r2SCAN+U run on Mg7Mo8O30(O2) (C2) finished: total magnetic moment per atom = 0.00 μB per atom